Computed values

vanadium platinum silicide (VPtSi) (F-43m) by DFT (PBEsol) → volume 16.0 A^3/atom
GeSiO4 (P1), P1 order with 50% unlike pairs by MACE-MPA-0 (machine-learned potential) → volume 16.4 A^3/atom
WMoSe4 (Pmma), +2% biaxial strain in the (100) plane by PBE+D3(BJ) → volume 20.4 A^3/atom
BAlSb2 (P3m1) by PET-OMAD-S (machine-learned potential) → volume 23.1 A^3/atom